{"compound": "NbTi2Te2Se4", "space_group": "C2/m, no. 12", "method": "MS-PBEl", "remark": "doubtful: it includes the strain energy of another functional's geometry", "energy of mixing from NbTi2Te6 and NbTi2Se6 in the C2/m structure [meV/atom]": 4.024}